HSE06//r2SCAN+rVV10 predicts that the removal of one surface atom as SiBr(g) on (2×1) Si(100) with H on every dimer atom, one each, after 1.7 nm⁻² of the H is displaced by Br (simulation cell with a 1.18 nm² cross-section parallel to the surface) (remark: not checked against measurements; an upper bound) has a removal energy (at the easiest site found, with any ligands taken from the surface) of 6.19 eV.